DFT results

Q: What does DFT-HSE06 give for substitutional N on the Se site (N$_{\mathrm{Se}}$) in ordered GeSe$_{0.25}$S$_{0.75}$ [No. 2] (alloy with ordered site occupancies) (remark: this charge state isn't settled)?
A: The nearest-neighbour distance d$_{NN}$ of N (neighbour: Ge), charge +1 is 1.88 Å, the off-center displacement of N (charge state +1) is 0.74 Å, the nearest-neighbour distance d$_{NN}$ of N (neighbour: Ge), charge -1 is 1.91 Å and the off-center displacement of N (charge state -1) is 0.51 Å.